{"compound": "ordered WS₀.₅Se₁.₅", "system": "two-dimensional structure, uniaxially strained in-plane by -0.8%, normal to a shortest lattice vector", "method": "Stillinger-Weber (force field)", "ΔE vs. the undeformed cell [meV/atom]": 0.741, "2D uniaxial stress σ (positive in tension) [N/m]": -0.989}
{"compound": "CaZn₂Cu₃", "space_group": "Cmmm", "system": "+3% axial strain in the [100] direction", "method": "r²SCAN", "remark": "doubtful", "ΔE vs. the undeformed cell [meV/atom]": 3.184}
{"compound": "AlCu", "space_group": "R-3m", "system": "(10-10) in-plane biaxial strain of +0.5%", "method": "CHGNet 0.3.0 (machine-learned potential)", "ΔE vs. the undeformed cell [meV/atom]": 0.346, "average in-plane stress (tensile positive) [GPa]": 0.743}
{"compound": "2H-Si₀.₅Ge₀.₅", "system": "-2% axial strain in the [1-100] direction", "method": "PW91", "ΔE vs. the undeformed cell [meV/atom]": 4.088, "uniaxial stress σ (positive in tension) [GPa]": -2.964}
{"compound": "GeBi₄Te₇", "space_group": "P-3m1", "system": "(0001) in-plane biaxial strain of -1.5%", "method": "rev-vdW-DF2", "ΔE vs. the undeformed cell [meV/atom]": 3.146, "average in-plane stress (tensile positive) [GPa]": -1.000}
{"compound": "YLu₂ScO₆", "space_group": "R3", "system": "(11-20) in-plane biaxial strain of +0.5%", "method": "PBEsol", "ΔE vs. the undeformed cell [meV/atom]": 0.403, "average in-plane stress (tensile positive) [GPa]": 1.178}
{"compound": "KLaTi₂O₆", "space_group": "Amm2", "system": "(001) in-plane biaxial strain of +1%", "method": "PET-OMAD-S (machine-learned potential)", "ΔE vs. the undeformed cell [meV/atom]": 2.170, "average in-plane stress (tensile positive) [GPa]": 3.237}
{"compound": "Mg₂AsCl", "space_group": "R3m", "system": "(0001) in-plane biaxial strain of -3%", "method": "PBEsol", "ΔE vs. the undeformed cell [meV/atom]": 13.22, "average in-plane stress (tensile positive) [GPa]": -2.758}